Nb5Si3 [I4/mcm] / DFT (r2SCAN) / formation energy per atom: -0.69 eV atom⁻¹; vs experiment: formation enthalpy -485.3 kJ/mol (298 K)
SnSb4As3 [R3m] / DFT (r2SCAN) / formation energy per atom: 0.01 eV atom⁻¹
CrGe2 [I4/mmm] / DFT (r2SCAN) / formation energy per atom: 0.21 eV atom⁻¹
Mg20CoO21 [P-3m1] / r²SCAN+U / formation energy per atom: -2.96 eV atom⁻¹
Sc3HfRh4SbTe3 [P-42m] / r²SCAN+rVV10 / formation energy per atom: -1.15 eV atom⁻¹
Zn2S [Pa-3] / hybrid DFT (HSE06) / formation energy per atom: -0.11 eV atom⁻¹
V3B7O12NI [I-4c2] / r²SCAN+U / formation energy per atom: -2.35 eV atom⁻¹
BiAlTeO6 [P-31c] / DFT (r2SCAN) / formation energy per atom: -1.83 eV atom⁻¹
orthorhombic BaSi2 [Pnma] / hybrid DFT (HSE06) / formation energy per atom: -0.40 eV atom⁻¹; vs experiment: formation enthalpy -36.6 kcal/mol, or -0.529 eV/atom (298 K)
NaAuGe2Cl6 [Pa-3] / DFT (r2SCAN) / formation energy per atom: -1.09 eV atom⁻¹
Na2MgCd3Al2Te8 [P1] / hybrid DFT (HSE06) / formation energy per atom: -0.74 eV atom⁻¹
Sr4Hf3O10 [I4/mmm] / r²SCAN+rVV10 / formation energy per atom: -3.62 eV atom⁻¹
Ti2Nb3B2 [Pmmn] / DFT (r2SCAN) / formation energy per atom: -0.47 eV atom⁻¹
Ho3Fe6Cu2Sn4 [P63mc] / DFT (PBEsol) / formation energy per atom: -0.23 eV atom⁻¹
K2Cu3S2Cl [R-3m] / r²SCAN+rVV10 / formation energy per atom: -0.97 eV atom⁻¹
ZnFeO2 [P-4m2] / PBE0 / formation energy per atom: -1.52 eV atom⁻¹
CrRh3O6 [Pc] / DFT (r2SCAN) / formation energy per atom: -1.25 eV atom⁻¹
ZrMo6O20 [P-1] / rev-vdW-DF2 / formation energy per atom: -2.20 eV atom⁻¹
RbAuAl2Te4 [P-1] / DFT (r2SCAN) / formation energy per atom: -0.62 eV atom⁻¹
Bi3Sb6Te [R3m] / r²SCAN+rVV10 / formation energy per atom: 0.04 eV atom⁻¹
Ti3W4Si4N13 [P-3m1] / DFT (r2SCAN) / formation energy per atom: -1.17 eV atom⁻¹
alpha-NF3 / r²SCAN+rVV10 / formation energy per atom: -0.57 eV atom⁻¹
BeI2 [Pna21] / DFT (r2SCAN) / formation energy per atom: -0.65 eV atom⁻¹; vs experiment: BeI2 (phase not stated): formation enthalpy -189 kJ/mol (298 K)
KFe6GeTe2Se6 [Imm2] / DFT (r2SCAN) / formation energy per atom: -0.39 eV atom⁻¹